reaction 1/2 [ScI3]2(g) + 6 SiH2I2(g) → ScSi(s) + 5 SiHI3(g) + 7/2 H2(g) by r²SCAN+rVV10//rev-vdW-DF2 (remark: this method missed its lab check, putting depositions too far uphill) → electronic contribution to the reaction energy 1.25 eV, reaction free energy at 200 °C with each gas at 1 bar 0.40 eV, reaction free energy at 300 °C with each gas at 1 bar 0.25 eV, reaction free energy at 400 °C with each gas at 1 bar 0.08 eV
reaction Ni(CH2CHCH2)Cp(g) → Ni(s) + CpH(g) + 1/3 CH3CHCH2(g) + C2H2(g) by RPBE//rev-vdW-DF2 (remark: this method missed its lab check, putting depositions too far uphill) → electronic contribution to the reaction energy 1.42 eV, reaction free energy at 200 °C with each gas at 1 bar 0.29 eV, reaction free energy at 300 °C with each gas at 1 bar 0.07 eV, reaction free energy at 400 °C with each gas at 1 bar -0.14 eV
reaction Cu(hfac)2(g) + CH3CH2OH(g) → Cu(s) + 2 Hhfac(g) + CH3CHO(g), Hhfac: hexafluoroacetylacetone (enol), hfac: hexafluoroacetylacetonate by RPBE//rev-vdW-DF2 (remark: this method missed its lab check, putting depositions too far uphill) → electronic contribution to the reaction energy -0.21 eV, reaction free energy at 200 °C with each gas at 1 bar -1.26 eV, reaction free energy at 300 °C with each gas at 1 bar -1.44 eV, reaction free energy at 400 °C with each gas at 1 bar -1.63 eV
reaction Rh(MeCp)(chd)(g) + 53/2 N2O(g) → Rh(s) + 12 CO2(g) + 5 H2(g) + 53/2 N2(g) + 5/2 H2O(g), chd: 1,3-cyclohexadiene by RPBE//rev-vdW-DF2 (remark: this method missed its lab check, putting depositions too far uphill) → electronic contribution to the reaction energy -63.38 eV, reaction free energy at 200 °C with each gas at 1 bar -78.14 eV, reaction free energy at 300 °C with each gas at 1 bar -80.79 eV, reaction free energy at 400 °C with each gas at 1 bar -83.49 eV
reaction MoCp2Cl2(g) + 5 O2(g) → Mo(s) + Cl2(g) + 10 CO(g) + 5 H2(g) by rev-vdW-DF2 (remark: this method missed its lab check, putting depositions too far uphill) → electronic contribution to the reaction energy -5.81 eV, reaction free energy at 200 °C with each gas at 1 bar -14.33 eV, reaction free energy at 300 °C with each gas at 1 bar -15.82 eV, reaction free energy at 400 °C with each gas at 1 bar -17.31 eV
tungsten film growth reaction W(C6H6)2(g) + 6 HCHO(g) → W(s) + 6 C2H2(g) + 6 CO(g) + 6 H2(g) by optB88-vdW//rev-vdW-DF2 (remark: this method missed its lab check, putting depositions too far uphill) → electronic contribution to the reaction energy 13.63 eV, reaction free energy at 200 °C with each gas at 1 bar 4.26 eV, reaction free energy at 300 °C with each gas at 1 bar 2.63 eV, reaction free energy at 400 °C with each gas at 1 bar 0.98 eV
the reaction 2 MoCl4(g) + 8/3 NH3(g) → Mo2N(s) + 5/6 N2(g) + 8 HCl(g) by rev-vdW-DF2 (remark: this method missed its lab check, putting depositions too far uphill) → electronic contribution to the reaction energy 2.04 eV, reaction free energy at 200 °C with each gas at 1 bar -1.01 eV, reaction free energy at 300 °C with each gas at 1 bar -1.48 eV, reaction free energy at 400 °C with each gas at 1 bar -1.96 eV
reaction Ru(dmbd)(CO)3(g) + 12 H2O(g) → Ru(s) + 6 CO2(g) + 3 CO(g) + 17 H2(g), dmbd: 2,3-dimethylbutadiene by rev-vdW-DF2 (remark: this method missed its lab check, putting depositions too far uphill) → electronic contribution to the reaction energy 8.95 eV, reaction free energy at 200 °C with each gas at 1 bar -1.31 eV, reaction free energy at 300 °C with each gas at 1 bar -2.78 eV, reaction free energy at 400 °C with each gas at 1 bar -4.29 eV
the reaction Ti(N(CH3)2)3Cp(g) + 2/3 Si3H8(g) → TiSi2(s) + CpH(g) + 3 CH3NCH2(g) + 11/3 H2(g) by rev-vdW-DF2 (remark: this method missed its lab check, putting depositions too far uphill) → electronic contribution to the reaction energy 3.77 eV, reaction free energy at 200 °C with each gas at 1 bar -0.61 eV, reaction free energy at 300 °C with each gas at 1 bar -1.39 eV, reaction free energy at 400 °C with each gas at 1 bar -2.18 eV
reaction 3 Rh(acac)3(g) + 4 SiH3CH3(g) → Rh3Si4(s) + 9 CH3CCH(g) + 4 CH2CO(g) + 14 CO(g) + 43/2 H2(g), acac: acetylacetonate by rev-vdW-DF2 (remark: this method missed its lab check, putting depositions too far uphill) → electronic contribution to the reaction energy 40.70 eV, reaction free energy at 200 °C with each gas at 1 bar 5.99 eV, reaction free energy at 300 °C with each gas at 1 bar -0.08 eV, reaction free energy at 400 °C with each gas at 1 bar -6.16 eV
reaction 3 HfSi(s) + SiH3CH3(g) → 2 HfSi2(s) + HfC(s) + 3 H2(g) by optB88-vdW//rev-vdW-DF2 (remark: not checked against measurements) → electronic contribution to the reaction energy 0.00 eV, reaction free energy at 200 °C with each gas at 1 bar -1.30 eV, reaction free energy at 300 °C with each gas at 1 bar -1.49 eV, reaction free energy at 400 °C with each gas at 1 bar -1.70 eV
reaction Ru(C6H6)(chd)(g) + Al(C2H5)3(g) → RuAl(s) + 2 C6H6(g) + 3 C2H4(g) + 5/2 H2(g), chd: 1,3-cyclohexadiene by rev-vdW-DF2 (remark: this method missed its lab check, putting depositions too far uphill) → electronic contribution to the reaction energy 0.36 eV, reaction free energy at 200 °C with each gas at 1 bar -3.69 eV, reaction free energy at 300 °C with each gas at 1 bar -4.40 eV, reaction free energy at 400 °C with each gas at 1 bar -5.11 eV
reaction Co(tmeda)Cl2(g) + 2 Zn(C2H5)2(g) → Co(s) + 2 Zn(C2H5)Cl(g) + CH3N(CH3)CHCHN(CH3)CH3(g) + C2H4(g) + C2H6(g) + H2(g), tmeda: tetramethylethylenediamine by r²SCAN+rVV10//rev-vdW-DF2 (remark: this method missed its lab check, putting depositions too far uphill) → electronic contribution to the reaction energy 0.73 eV, reaction free energy at 200 °C with each gas at 1 bar -1.62 eV, reaction free energy at 300 °C with each gas at 1 bar -2.03 eV, reaction free energy at 400 °C with each gas at 1 bar -2.45 eV
reaction Pt(CH3)3Cp(g) + (CH3)3CNH2(g) → Pt(s) + CH3C(CH2)NH2(g) + 9/2 C2H4(g) by r²SCAN+rVV10//rev-vdW-DF2 (remark: this method missed its lab check, putting depositions too far uphill) → electronic contribution to the reaction energy 2.22 eV, reaction free energy at 200 °C with each gas at 1 bar -0.62 eV, reaction free energy at 300 °C with each gas at 1 bar -1.16 eV, reaction free energy at 400 °C with each gas at 1 bar -1.68 eV
the reaction 2 Ni(acac)2(g) + 14 Al(CH3)2Cl(g) + 13/2 H2(g) → Ni2Al3(s) + 4 Al(acac)(CH3)2(g) + 7 Al(CH3)Cl2(g) + 13 CH4(g), acac: acetylacetonate by r²SCAN+rVV10//rev-vdW-DF2 (remark: this method missed its lab check, putting depositions too far uphill) → electronic contribution to the reaction energy -20.46 eV, reaction free energy at 200 °C with each gas at 1 bar -18.47 eV, reaction free energy at 300 °C with each gas at 1 bar -18.28 eV, reaction free energy at 400 °C with each gas at 1 bar -18.06 eV
reaction 5 TiCpCl3(g) + 31/2 Si2H6(g) → Ti5Si3(s) + 5 cyclo[CH(SiH3)CHCHCHCH](g) + 15/2 SiCl2(g) + 8 H2(g) + 31/2 SiH4(g) by optB88-vdW//rev-vdW-DF2 (remark: this method missed its lab check, putting depositions too far uphill) → electronic contribution to the reaction energy 15.13 eV, reaction free energy at 200 °C with each gas at 1 bar 5.31 eV, reaction free energy at 300 °C with each gas at 1 bar 3.49 eV, reaction free energy at 400 °C with each gas at 1 bar 1.71 eV
reaction 151/5 CuAl(s) + Cu(hfac)(cod)(g) → 52/15 Cu9Al4(s) + 2/3 Al2O3(s) + 13/4 Al4C3(s) + 2 AlF3(s) + 13/4 CH4(g), cod: 1,5-cyclooctadiene, hfac: hexafluoroacetylacetonate by optB88-vdW//rev-vdW-DF2 (remark: this method missed its lab check, putting depositions too far uphill) → electronic contribution to the reaction energy -30.02 eV, reaction free energy at 200 °C with each gas at 1 bar -31.08 eV, reaction free energy at 300 °C with each gas at 1 bar -31.18 eV, reaction free energy at 400 °C with each gas at 1 bar -31.31 eV
the reaction IrF6(g) + 1/2 Si3H8(g) → IrSi(s) + 1/2 SiF4(g) + 4 HF(g) by RPBE//rev-vdW-DF2 (remark: this method missed its lab check, putting depositions too far uphill) → electronic contribution to the reaction energy -9.71 eV, reaction free energy at 200 °C with each gas at 1 bar -11.35 eV, reaction free energy at 300 °C with each gas at 1 bar -11.73 eV, reaction free energy at 400 °C with each gas at 1 bar -12.10 eV
reaction TiCpCl3(g) + 17 AlH(CH3)2(g) → TiAl(s) + 13 Al(CH3)3(g) + 3 AlCl(g) + 7/2 H2(g) by rev-vdW-DF2 (remark: this method missed its lab check, putting depositions too far uphill) → electronic contribution to the reaction energy -5.12 eV, reaction free energy at 200 °C with each gas at 1 bar -4.48 eV, reaction free energy at 300 °C with each gas at 1 bar -4.55 eV, reaction free energy at 400 °C with each gas at 1 bar -4.60 eV
reaction Ir(EtCp)(chd)(g) + 7 NH3(g) → Ir(s) + C6H6(g) + 7 HCN(g) + 25/2 H2(g), chd: 1,3-cyclohexadiene by rev-vdW-DF2 (remark: this method missed its lab check, putting depositions too far uphill) → electronic contribution to the reaction energy 14.64 eV, reaction free energy at 200 °C with each gas at 1 bar 3.69 eV, reaction free energy at 300 °C with each gas at 1 bar 2.01 eV, reaction free energy at 400 °C with each gas at 1 bar 0.30 eV
reaction ZrCp2Cl2(g) + 6 SiH3Cl(g) → ZrSi2(s) + 2 CpH(g) + 4 SiCl2(g) + 8 H2(g) by RPBE//rev-vdW-DF2 (remark: this method missed its lab check, putting depositions too far uphill) → electronic contribution to the reaction energy 6.59 eV, reaction free energy at 200 °C with each gas at 1 bar 1.89 eV, reaction free energy at 300 °C with each gas at 1 bar 1.00 eV, reaction free energy at 400 °C with each gas at 1 bar 0.11 eV
reaction 7 AlH3(N(CH3)3)(g) + ZrCl4(g) → ZrAl3(s) + 4 AlH2Cl(g) + 7 N(CH3)3(g) + 13/2 H2(g) by r²SCAN+rVV10//rev-vdW-DF2 (remark: this method missed its lab check, putting depositions too far uphill) → electronic contribution to the reaction energy 3.52 eV, reaction free energy at 200 °C with each gas at 1 bar -2.97 eV, reaction free energy at 300 °C with each gas at 1 bar -4.19 eV, reaction free energy at 400 °C with each gas at 1 bar -5.42 eV